DFT results

ordered Zn$_{0.25}$Cd$_{0.75}$AlAsO in #1 was studied in BLYP (remark: doubtful: it includes the strain energy of another functional's geometry), where its ZnAlAsO–CdAlAsO mixing energy (Pca21 endmembers as reference) equals 0.561 meV/atom.